Q: What does r2SCAN+SOC give for TaNb₂SiGe₅ (space group C2) (-2.4% biaxial strain in the (001) plane)?
A: The density of electronic states g(E) within roughly 0.2 eV on either side of the Fermi level is 0.374 states/eV per atom.